LiP in P21/c, (010) surface, 12.3 Å film / HSEsol (remark: doubtful: it includes the strain energy of another functional's geometry) / surface energy: 0.9 J/m2
Au$_3$Mg$_2$Y$_3$Zn (010) surface in Amm2, film 19.5 angstroms in thickness / DFT (PBEsol) / surface energy: 1.4 J/m2